DFT results

| formula | method | remark | density ρ [g/cc] | E-modulus [GPa] | mean coordination | average distance between bonded atoms [Å] | formation energy per atom (E_form) [eV/atom] |
|---|---|---|---|---|---|---|---|
| non-crystalline Se-Ge-Te (26 at.% Ge and 24 at.% Te, balance Se) | r2SCAN+rVV10 | a learned potential made the glass | 4.636 | 17.8 | 2.54 | 2.462 | -0.118 |